compound, space group, system, measured, method, result
intermetallic Hf₂Zr₂Al₃, "P6/mmm, no. 191", -, -, r2SCAN, E_f -0.5 eV atom⁻¹
K₂CdSnO₄ (potassium cadmium tin oxide), "I4̄, no. 82", -, -, DD-r²SCANH, computed minimum direct band gap 4.623 eV
Cs2SrSnTe4, I-42m, -, -, HSE12s, computed minimum direct band gap 2.235 eV
chalcopyrite AgGaSe₂, -, "ε_[110] = +2.4%, uniaxial", "unstrained AgGaSe2 (chalcopyrite, I-42d): band gap 1.8 eV (298 K, direct)", HSE06, computed minimum direct band gap 1.386 eV; strain energy 2.384 meV/atom; uniaxial stress (tension positive) 1.256 GPa